DFT results

GFN1-xTB (tight binding) gives AlB3P4 [Imm2] a cell volume per atom of 18.8 Å3/atom.